Within PBEsol on r2SCAN+rVV10 geometries, the short-circuited Ru(0001)/Pca2_1-Hf0.5Zr0.5O2(111)/Ru(0001) heterostructure (6 cation planes thick, ordered alloy, hcp Ru strained to fit the film, abrupt single-domain model, polarization counted from cubic fluorite, with W in place of all the outermost cations and 1 O added for each outermost cation at its top interface, polarized toward the top interface) (remark: not checked against measurements; the film became distorted at an interface) is found to have a change in electron barrier height at the top interface relative to the stoichiometric interface of -0.54 eV.
Within TASK on r2SCAN+rVV10 geometries, tetragonal (P4mm) BaTiO3(001) sandwiched between RuO2-terminated SrRuO3(001) electrodes under short-circuit conditions (17 cation planes thick, ending in BaO, cubic perovskite SrRuO3 strained to fit the film, abrupt single-domain model, with La in place of all the outermost cations at its top interface, polarized away from the top interface) (remark: not checked against measurements; sensitive to spin; a band edge is near the Fermi level in r2SCAN+rVV10, so carriers may spill into the film; sensitive to spin in the reference capacitor) is found to have a change in electron barrier height at the top interface relative to the stoichiometric interface of -0.76 eV.
the short-circuited Mo(110)/Pca2_1-Hf0.5Zr0.5O2(001)/Mo(110) heterostructure (8 cation planes thick, ordered alloy, bcc Mo strained to fit the film, abrupt single-domain model, polarization counted from cubic fluorite, with 1/2 H added for each outermost cation at its top interface, polarized away from the top interface) was studied in RPBE on r2SCAN+rVV10 geometries (remark: not checked against measurements), where its change in electron barrier height at the top interface relative to the stoichiometric interface equals -0.06 eV.
a shorted capacitor of polar (Pca21) Hf0.5Zr0.5O2 (001) between W(110) electrodes (8 cation planes thick, ordered alloy, bcc W strained to fit the film, abrupt single-domain model, polarization counted from cubic fluorite, with W in place of all the outermost cations and 1 O added for each outermost cation at its top interface, polarized toward the top interface) was studied in RPBE on r2SCAN+rVV10 geometries (remark: not checked against measurements), where its change in electron barrier height at the top interface relative to the stoichiometric interface equals -0.49 eV.
a wurtzite Al0.67Sc0.33N(0001) film sandwiched between two Al(111) electrodes under short-circuit boundary conditions (8 cation planes thick, ordered alloy with zigzag chains of the rarer cation, fcc Al strained to fit the film, abrupt single-domain model, with 1/3 H added for each outermost cation at its top interface, polarized toward the top interface) was studied in r2SCAN+rVV10 (remark: not checked against measurements; an electrode reconstructed; an electrode reconstructed in the reference capacitor), where its change in electron barrier height at the top interface relative to the stoichiometric interface equals -0.23 eV.